- LiYGe in F4̄3m: r2SCAN+rVV10 mass density 3.93 g/cm^3, signed distance to the hull of all other phases (positive above) 151 meV per atom, energy of cohesion 4.02 eV atom⁻¹
- Sr₂B₂O₅ in P2₁/c: DFT (r2SCAN) mass density 3.74 g/cm^3, signed distance to the hull of all other phases (positive above) 3 meV per atom, energy of cohesion 6.38 eV atom⁻¹